melt-quenched amorphous 63.8HfO2-29.8ZrO2-6.4Al2O3 (mol%) | r2SCAN+rVV10 (remark: a learned potential made the glass) | harmonic vibrational heat capacity per unit mass at 500 K 0.390 J/(g K) | harmonic vibrational heat capacity per unit mass at 600 K 0.404 J/(g K)
amorphous Zr56Ba44 oxide | r2SCAN+rVV10 (remark: a learned potential made the glass) | harmonic vibrational heat capacity per unit mass at 100 K 0.185 J/(g K) | harmonic vibrational heat capacity per unit mass at 150 K 0.260 J/(g K) | harmonic vibrational heat capacity per unit mass at 200 K 0.315 J/(g K) | harmonic vibrational heat capacity per unit mass at 250 K 0.353 J/(g K) | harmonic vibrational heat capacity per unit mass at room temperature 0.380 J/(g K) | harmonic vibrational heat capacity per unit mass at 400 K 0.412 J/(g K)
melt-quenched amorphous 40.8In2O3-32.4GeO2-26.8MgO (mol%) | r2SCAN+rVV10 (remark: a learned potential made the glass) | harmonic vibrational heat capacity per unit mass at 500 K 0.501 J/(g K) | harmonic vibrational heat capacity per unit mass at 600 K 0.518 J/(g K)
melt-quenched amorphous As28Ge26Se28Te18 | r2SCAN+rVV10 (remark: a learned potential made the glass) | harmonic vibrational heat capacity per unit mass at 500 K 0.288 J/(g K) | harmonic vibrational heat capacity per unit mass at 600 K 0.290 J/(g K)